Computed values

Formula	Space group	System	Method	Electron affinity (EA) [eV]
BaSrCa2Sb2O	I4mm	(100) surface, 9.6 Å film	DFT (PBEsol)	2.18
HfSnPtSe6	-	neutral Hf-on-Sn antisite in a sheet, 36 atoms per supercell	DFT (PBEsol)	4.80
BeCd2ZnS4	R3m, #160	(11-20) slab, 7.7 Å thick layer	HSE06 hybrid DFT	3.55
LaSF	P-6m2	(11-20) surface, 4.1 Å film	DFT-LDA	5.57
Pb3SnSe3Te	P4mm	(110) surface, 6.3 Å film	r2SCAN meta-GGA	2.99
AgInGeO4	I-4, #82	(100) slab, 10.8 Å thick layer	DFT (PBEsol)	6.16
CdZnO2	Pna2_1, #33	(100) slab, 5.9 Å thick layer	vdW-DF-cx	4.64
InAlS2	C2/m	(110) surface, 15.2 Å film	rev-vdW-DF2	4.71